DFT-HSE06 gives K2ScIO6 (R-3m) a computed least direct gap of 3.90 eV, a computed band gap with spin-orbit coupling of 3.91 eV and a computed least direct gap with spin-orbit coupling of 3.91 eV.